Computed values

crystal; case; functional; remark; result
Al-doped rutile TiO2 with 2 Al replacing Ti and 1 O vacancy per 16 formula units; (110) film with in-plane lattice fixed to IrO2, most favorable arrangement found, space group Cm, No. 8; HSE06 on r2SCAN+rVV10 geometries; "not checked against measurements; the rutile cell can't hold a distortion that may lower it; for one orientation of the dopants"; theoretical band gap 3.71 eV
initially bare GaN(10-10) surface at HF coverage of 2.0 nm⁻²; 0.99 nm² supercell; r2SCAN+rVV10; from a provisional projection; "mean F-Ga ICOHP (added F bonded to 1 Ga) -6.88 eV; mean F-Ga bond order ICOBI (added F bonded to 1 Ga) 0.63"
surface reaction Si3H8* + Br* → SiH3SiH2SiH2* + HBr* on the Si-terminated Mo3Si(110) surface; -; harmonic transition-state theory on optB88-vdW//rev-vdW-DF2; the same calculation in rev-vdW-DF2 missed its lab check on barriers; "log10 of the forward rate constant in s⁻¹ (200 °C, per site at unit coverages) 1.2; log10 of the forward rate constant in s⁻¹ (300 °C, per site at unit coverages) 3.1; log10 of the forward rate constant in s⁻¹ (400 °C, per site at unit coverages) 4.5"
Ir(100) slab with a single Mo-for-Ir substitution at 1.8 Å depth; -; RPBE on rescaled rev-vdW-DF2 geometries; "the same calculation in rev-vdW-DF2 missed its lab check on pure metals; the real surface reconstructs, unlike this one"; "substitution energy (Mo taken from solid Mo, Ir returned to solid Ir) -1.38 eV; segregation energy (from the like site 3.8 Å deep, negative if this site is favored) -0.44 eV"